1. Mg14ZnO15 (No. 87): an optimally tuned hybrid with spin-orbit coupling computed bandgap energy 7.83 eV
2. Rb2PdCd6 (No. 12): r2SCAN meta-GGA computed bandgap energy 0.00 eV
3. tristrontium silicate (Sr3SiO5) (No. 130): HSE06 hybrid DFT computed bandgap energy 5.56 eV
4. CaP2SO9 (No. 4): DD-r2SCANH computed bandgap energy 10.10 eV
5. CaLaGaGeN4 (No. 82), non-spin-polarized: r2SCAN meta-GGA computed bandgap energy 2.95 eV
6. scheelite strontium tungstate (No. 88): r2SCAN+rVV10 computed bandgap energy 4.94 eV
7. ZnAl2Te4 (I-4): HSE06 hybrid DFT computed bandgap energy 2.52 eV
8. LiNb3O4 (No. 115): r2SCAN meta-GGA computed bandgap energy 0.00 eV
9. Ca2Pd6BH (No. 225): r2SCAN meta-GGA computed bandgap energy 0.00 eV
10. CsPdSi (No. 129): r2SCAN+rVV10 computed bandgap energy 0.00 eV
11. CaZn(CO3)2 (R-3): HSE06 hybrid DFT computed bandgap energy 6.18 eV
12. Ir3Ga (No. 139): r2SCAN meta-GGA computed bandgap energy 0.00 eV
13. LaAl4 (No. 74): r2SCAN meta-GGA computed bandgap energy 0.00 eV
14. WOSe2 (No. 67): HSE06 hybrid DFT computed bandgap energy 1.23 eV
15. OsZn2H6 (No. 225): HSE06 hybrid DFT computed bandgap energy 3.21 eV
16. YAuSi (No. 186): DFT (PBEsol) computed bandgap energy 0.00 eV
17. 2H-cuprous aluminate (No. 194): HSE06 hybrid DFT computed bandgap energy 3.48 eV
18. V7Pt (Pm-3): DFT (PBE) computed bandgap energy 0.00 eV
19. SrCa2SnO (No. 123): r2SCAN meta-GGA computed bandgap energy 0.00 eV
20. arsenic(III) oxide (As2O3) (No. 220): DD-r2SCANH with spin-orbit coupling computed bandgap energy 5.69 eV [measured: As2O3 (phase not stated): band gap 4.0 eV]
21. LuBi3(AsO4)4 (No. 115): DD-r2SCANH with spin-orbit coupling computed bandgap energy 5.04 eV
22. tantalum oxyphosphate (TaO(PO4)) (No. 63): HSE06 hybrid DFT computed bandgap energy 4.63 eV
23. Bi2Si3O9 (No. 176): G0W0 with spin-orbit coupling computed bandgap energy 5.83 eV
24. uranyl metavanadate (UV2O8) (No. 12): r2SCAN+rVV10 computed bandgap energy 1.89 eV
25. AgAuS2 (No. 12): r2SCAN meta-GGA computed bandgap energy 0.06 eV
26. magnesite (MgCO3) (R-3c): r2SCAN meta-GGA computed bandgap energy 5.82 eV
27. LiYTiO4 (No. 113): HSE06 hybrid DFT computed bandgap energy 4.12 eV
28. bismuth magnesium titanate (Bi2MgTiO6) (No. 146): r2SCAN meta-GGA computed bandgap energy 3.13 eV
29. scheelite-type AgTcO4 (I41/a): DD-r2SCANH with spin-orbit coupling computed bandgap energy 3.15 eV
30. HgPtV2O8 (C2/m): HSE06 hybrid DFT computed bandgap energy 3.35 eV
31. otavite (cadmium carbonate) (No. 167): r2SCAN meta-GGA computed bandgap energy 3.45 eV
32. Lu5ScGa10O24 (No. 5): HSE06 hybrid DFT computed bandgap energy 4.69 eV